Simulation summary

When a surface Ta atom (bonded to H and 10 Ta; level with the adsorbate-free surface's top heavy atom; one of 2 alike) beside reacted SiH2Cl2 (split into SiH (on Ta), H (on Ta) and 2 × Cl (on Ta)) on adsorbate-free Ta(110) (adsorbed at a surface density of 0.81 × 10¹⁴ per cm²) is calculated with RPBE ΔSCF on r2SCAN+rVV10 geometries (remark: its lab check passed, but had no case like this; other products may be lower), the Ta 4f7/2 core-level binding energy relative to EF (calibrated against one experimental peak) is 21.83 eV and the Ta 4f7/2 binding energy shift relative to the substrate peak is 0.27 eV.
When a surface Ta atom (bonded to 5 N, and to Cl of the adsorbate; 0.6 Å below the adsorbate-free surface's top heavy atom; one of 3 alike) beside intact adsorbed SiHCl3 on bare, distorted (100) surface of cubic TaN (adsorbed at a surface density of 0.65 × 10¹⁴ per cm²) is calculated with RPBE ΔSCF on r2SCAN+rVV10 geometries (remark: its lab check passed, but had no case like this; the thin slab distorts; the surface is metastable, as it has a lower form; partly dissociated, with a bond stretched by over 18%; the slab is probably too thin, so it may be 0.4 eV off; its calibration, in a metal, may not carry over; at best metastable, as a reacted form is lower), the Ta 4f7/2 core-level binding energy relative to EF (calibrated against one experimental peak) is 23.85 eV.
We ran r2SCAN ΔSCF on r2SCAN+rVV10 geometries on a Ta atom (in C12H29N3Ta; bonded to 3 N, and to 3 O of the surface) of the adsorbed product of the step O-H* + Ta(NtBu)(NEt2)3 → O-Ta(NtBu)(NEt2)2* + HNEt2 on hydroxylated α-Al2O3(0001) slab carrying 15.3 bridging OH groups per square nanometer of surface (adsorbed at a surface density of 0.73 × 10¹⁴ per cm²) (remark: its lab check passed, but had no case like this; its calibration, in a metal, may not carry over; the product may have lower forms; less sure for a transition metal in a compound) and found that its Ta 4f7/2 binding energy (referenced to the vacuum level of the adsorbate-free surface, calibrated to one measured line) is 28.30 eV.